BaAlSi [P-6m2] by r2SCAN+rVV10 → formation energy -0.5 eV atom⁻¹
niobium oxydichloride [C2] by r2SCAN+rVV10 → formation energy -2.1 eV atom⁻¹; vs experiment: formation enthalpy = -185.1 kcal/mol (298 K)